ScRu2Ga (P4/mmm), (211) surface / DFT (r2SCAN) / specific surface energy 2.02 J m-2
YTa3N6 (P21/m), (001) surface / DFT (r2SCAN) (remark: may be polar) / specific surface energy 1.40 J m-2
Ho21Ga40Sb2 (P-1), (001) surface / DFT (r2SCAN) / specific surface energy 0.79 J m-2
SrCu7O12 (Im-3), (111) surface / DFT (r2SCAN) / specific surface energy 1.20 J m-2
KNbTe2 (P-6m2), (11-22) facet / r2SCAN+rVV10 / specific surface energy 0.54 J m-2
Mg2Be17 (R-3m), (11-23) facet / DFT (r2SCAN) / specific surface energy 1.84 J m-2
8H-carborundum, (10-10) facet / r2SCAN+rVV10 / specific surface energy 4.02 J m-2; vs measured: SiC (hexagonal, P63mc): mean surface energy 3 J/m²
ZrCoGa2 (I4mm), (110) facet / DFT (r2SCAN) / specific surface energy 1.71 J m-2
Ni4GeAs (Pnma), (111) facet, spin-unpolarized / DFT (r2SCAN) / specific surface energy 1.09 J m-2
LiBeVO4 (I-4), (100) facet / DFT (r2SCAN) / specific surface energy 0.80 J m-2
CsAgCdS2 (Cccm), (010) facet / r2SCAN+rVV10 / specific surface energy 0.34 J m-2
LiCu3 (P63/mmc), (20-21) facet / DFT (r2SCAN) / specific surface energy 1.28 J m-2
Sr4Ti3GeO12 (Im-3m), (110) facet / DFT (r2SCAN) / specific surface energy 1.38 J m-2
Hf2Zr4AgHg (Pmmm), (011) facet / r2SCAN+rVV10 / specific surface energy 2.17 J m-2
Rb2PdH4 (P42/mnm), (201) facet / DFT (r2SCAN) / specific surface energy 0.18 J m-2
Zn3SbTe2 (Imm2), (312) facet / r2SCAN+rVV10 / specific surface energy 0.44 J m-2